Computed values

With DFT-PBEsol, we obtain for CdV2Se4 [Fd-3m, cubic] a mean atomic volume of 22 A^3/atom.
With DFT (LDA), we obtain for InGaP2 [P3m1] (-0.8% uniaxial strain along [0001]) a mean atomic volume of 22 A^3/atom.